VHf₃Se₈, freestanding sheet by PBE (remark: doubtful: the average over energy may be far from the value at the Fermi level itself, and can even change the other way) → DOS near EF (about ±0.2 eV) 0.476 states/eV per atom
Tl₄Pt [#229], at a pressure of 2 GPa by PBE → DOS near EF (about ±0.2 eV) 0.613 states/eV per atom
PtFe₂Mn [#25], ε = +3% along [010], all other strain components zero by PBE → DOS near EF (about ±0.2 eV) 0.787 states/eV per atom, degree of spin polarisation around EF -36.22 %, maximum spin magnetic moment on a single atom 3.474 Bohr magnetons, total energy per atom referenced to zero strain 7.962 meV/atom, uniaxial stress (tension positive) 6.504 GPa
PtPd5Ge2Si [Pm], +2% uniaxial strain along [100] by RPBE → DOS near EF (about ±0.2 eV) 0.222 states/eV per atom
AuCoZr₄ [#97] by PBE → DOS near EF (about ±0.2 eV) 1.288 states/eV per atom
MoNbSe₂Te₂ [#187], -1% (0001) biaxial strain by optB88-vdW → DOS near EF (about ±0.2 eV) 0.651 states/eV per atom, total energy per atom referenced to zero strain 2.434 meV/atom, average in-plane stress (tensile positive) -1.575 GPa
VWP₂Cl₂ [#187] by LDA → DOS near EF (about ±0.2 eV) 0.740 states/eV per atom
Ca2SnSb [Amm2], +1.6% biaxial strain in the (010) plane by revTPSS → DOS near EF (about ±0.2 eV) 0.577 states/eV per atom, mean carrier speed at the Fermi energy 4.941 10⁵ m/s
hexagonal close-packed Zr, uniaxially strained by +1% along [11-20] by PBEsol → DOS near EF (about ±0.2 eV) 1.027 states/eV per atom, mean carrier speed at the Fermi energy 3.326 10⁵ m/s, total energy per atom referenced to zero strain 0.554 meV/atom, uniaxial stress (tension positive) 0.835 GPa
Cd₂AsF [#166], at a pressure of 10 GPa by PBEsol → DOS near EF (about ±0.2 eV) 0.058 states/eV per atom
ThFe2 [Fd-3m] by LDA → DOS near EF (about ±0.2 eV) 1.587 states/eV per atom, degree of spin polarisation around EF -46.07 %, maximum spin magnetic moment on a single atom 1.360 Bohr magnetons
MnCoAs₂ [#31], at a pressure of 12 GPa by PBE → DOS near EF (about ±0.2 eV) 0.744 states/eV per atom, degree of spin polarisation around EF -62.34 %, maximum spin magnetic moment on a single atom 1.075 Bohr magnetons